Computed values

Formula & Space group & Case & Method & Average volume per atom [Å3/atom] \\
\hline
La$_2$Ru$_6$InSi$_3$ & #25 & - & GGA-PBEsol & 17.3 \\
GaAlN2 & P3m1 & - & DFT-LDA & 10.7 \\
ordered Hg$_{0.25}$Cd$_{0.75}$S$_{0.75}$Se$_{0.25}$ & #156 & - & MACE-MPA-0 (machine-learned potential) & 27.5 \\
YBi2Pb & P4/mmm & - & PET-OMat-S (machine-learned potential) & 30.4 \\
RbKGeF$_6$ & #156 & - & SevenNet-l3i5 (machine-learned potential) & 16.2 \\
Cu$_2$PdSn & #216 & - & GGA-PBEsol & 14.6 \\
Ca2ZrNbO6 & I4/m & - & SevenNet-l3i5 (machine-learned potential) & 13.2 \\
cementite-type trinickel carbide & - & +1.2% strain applied along the [001] axis & r²SCAN & 9.1 \\